Simulation summary

r²SCAN run on GaCuCoAs in Pmn2_1, No. 31, (010) surface, 5.8 Å film finished: near-Fermi-level density of states (DOS, window half-width ≈ 0.2 eV) = 0.667 states/eV per atom
PBEsol run on RuMo in P-6m2, No. 187, (11-20) surface, 9.7 Å film finished: near-Fermi-level density of states (DOS, window half-width ≈ 0.2 eV) = 1.062 states/eV per atom